DFT results

formula; symmetry; case; functional; ΔEf [eV atom⁻¹]
CdTiAlGa; Pmmm; 3 + 3 superlattice; DFT (r2SCAN); -0.25